DFT results

Within r2SCAN, Cl at the Σ3 symmetric tilt boundary with (111) boundary plane and [1-10] tilt axis in fcc Ir (substituting for Ir 2.0 Å from the boundary plane, one solute atom per 0.77 nm²) (remark: this method missed its lab check) is found to have an E_seg relative to a substitutional site in bulk Ir (negative if bound) of -0.11 eV.
the Mo2Cl10 crystal (molecular crystal, space group P-1, 1 formula unit per primitive cell) was studied in PBE0-D4//rev-vdW-DF2 (remark: the same calculation in rev-vdW-DF2 missed its lab check on differences between like compounds; melting and decomposition are ignored; the crystal has an imaginary mode; the crystal's vibrations may need more k-points; the crystal's electronic state is unsure), where its log10 vapour pressure (Pa) at 25 °C equals 0.8, its log10 vapour pressure (Pa) at 75 °C equals 2.9, its log10 vapour pressure (Pa) at 125 °C equals 4.4, its log10 vapour pressure (Pa) at 175 °C equals 5.5 and its sublimation temperature at 1 Torr vapor pressure equals 328 K.
Within transition-state theory on optB88-vdW//r2SCAN+rVV10, methylsilane adsorbed on Ge(100)-(2×1):H with one H per dimer atom (1.28 nm² cell, gas at 10 Pa) (remark: not checked against measurements) is found to have a common logarithm of the fraction of sites occupied by the intact molecule at equilibrium at 250 °C, disregarding reactions of -8.4.
the gas-phase reaction Zr(OEt)4 → Zr(OEt)3 + OEt was studied in ωB97M-V//PBE0-D3(BJ) (remark: not checked against measurements), where its bond dissociation enthalpy (BDE) at 298 K equals 467.3 kJ/mol, its reaction Gibbs energy, ΔrG, at T = 298 K and p = 1 bar equals 403 kJ/mol, its reaction Gibbs energy, ΔrG, at T = 500 K and p = 1 bar equals 356 kJ/mol and its reaction Gibbs energy, ΔrG, at T = 700 K and p = 1 bar equals 309 kJ/mol.
the gas-phase reaction AlMeCl2(NH3) → AlMeCl2 + NH3 was studied in r2SCAN-D4//PBE0-D3(BJ) (remark: this method missed its lab check), where its bond dissociation enthalpy (BDE) at 298 K equals 134.9 kJ/mol.
gaseous IrI (name: iridium monoiodide) was studied in r2SCAN-D4//ωB97X-D3(BJ) (remark: not checked against measurements; includes a large, rough spin-orbit shift; the ion may have a lower form), where its adiabatic ionization potential equals 8.46 eV.
Within r2SCAN+rVV10, H/Cu(111) with 18.2 H atoms nm⁻² adsorbed on the originally clean surface (0.66 nm² cell) (remark: this method missed its lab check on level shifts) is found to have an electronic work function of 4.89 eV and a Δφ vs. the unmodified surface of -0.05 eV.
self-trapped holes (peroxide, charge state +2) in amorphous In-Zn-O (In:Zn = 1:3) (on atoms within a few Å of an O site at the top of the valence band, originally bonded to Zn at 1.93 Å, Zn at 1.96 Å, Zn at 1.97 Å, Zn at 2.01 Å) was studied in DD-PBE0 (remark: a learned potential made the glass; not checked against measurements, and a related check on crystals missed; one site in one model), where its (0/2+) CTL below the CBM equals 1.73 eV and its (0/2+) CTL above the VBM equals 0.95 eV.
The reaction HF(g) → F(surface) + 1/2 H2(g) on TiN(100) slab, initially bare, with F surface coverage of 22.4 atoms per square nanometre (0.71 nm² cell) was studied in rev-vdW-DF2//r2SCAN+rVV10 (remark: not checked against measurements; a rebuilt layer, which a real surface needn't reach; the slab may be too thin), where its coverage-averaged reaction energy, 0 → this coverage equals -0.97 eV.
an isolated pair of neutral Cl and Tc atoms (lowest electronic state found, relative to the separate atoms) was studied in scalar-relativistic LDA (remark: not checked against measurements), where its interaction energy at a separation of 0.6 Å equals 761.2 eV, its interaction energy at a separation of 0.7 Å equals 463.0 eV, its interaction energy at a separation of 0.8 Å equals 286.7 eV, its interaction energy at a separation of 0.9 Å equals 173.7 eV, its interaction energy at a separation of 1 Å equals 105.7 eV and its interaction energy at a separation of 1.1 Å equals 65.73 eV.
Within r2SCAN+rVV10, one In atom on free-standing monolayer 1T-PtSe2 with one Se vacancy in the upper face (where it lands from below) is found to have a Bader charge of In of 0.64 e, an In magnetic moment (Hirshfeld) of 0.00 Bohr magnetons, a total spin moment of the cell of 1 Bohr magnetons, a minimum In–Se separation of 2.93 Å and a minimum In–Pt separation of 3.20 Å.
Ti at the coincidence interface of Ru(0001) with TiN(001) (one solute atom per 1.01 nm², matched at 16:11 surface cells, rotated by 4.3°, TiN strained by 3.1% and -0.2%) was studied in RPBE (remark: the same calculation in r2SCAN missed its lab check; an idealized interface, with no sites tried inside the TiN), where its Rice-Wang change in work of separation per solute atom, solute on the TiN fracture surface (negative if embrittling) equals 3.56 eV.